DFT results

With r2SCAN+rVV10, we obtain for tetragonal Li2Zr2Rh2TlSb (space group I-42d) an elastic shear modulus of 66 GPa and a Young's modulus of 170 GPa.
With r2SCAN meta-GGA, we obtain for YRuSi3 (space group I4mm) an elastic shear modulus of 58 GPa and a Young's modulus of 151 GPa.
Calculations on OsInGa2 (space group P-421m) with r2SCAN+rVV10 yield an elastic shear modulus of 72 GPa and a Young's modulus of 183 GPa.
Calculations on monoclinic K2NaSbSeS3 (space group P21) with r2SCAN+rVV10 yield an elastic shear modulus of 10 GPa and a Young's modulus of 27 GPa.